At the r²SCAN+rVV10 level, amorphous hafnium scandium oxide (Hf0.56Sc0.44O1.78) (remark: a learned potential made the glass) shows a harmonic heat capacity (100 K) of 0.138 J/(g K), a harmonic heat capacity (150 K) of 0.215 J/(g K), a harmonic heat capacity (200 K) of 0.277 J/(g K), a harmonic heat capacity (250 K) of 0.322 J/(g K), a harmonic heat capacity (300 K) of 0.355 J/(g K) and a harmonic heat capacity (400 K) of 0.396 J/(g K).